PET-MAD-S 1.6 (machine-learned potential) gives the (010) surface of niobium pentoxide in Pmmn (film thickness 6.4 Å) an E_surf of 0.79 J m-2.

DFT (PBE) predicts that a (0001) film of Ti (about 9 Å thick, with Nb for the outermost Ti) has an average nearest-neighbor distance of 2.909 Å, a thickness between the outermost atoms of 7.117 Å and a dNN between a substituted site and the rest of the film of 2.927 Å.

DFT (PBE) gives Mo2Nb in Fmmm a lowest zone-centre optic mode frequency (negative when imaginary) of 144.8 cm-1.

DFT (PBEsol) predicts that the (010) surface of Cu5Ni in Cmmm (film thickness 5.3 Å) has a calculated energy band gap of 0.00 eV.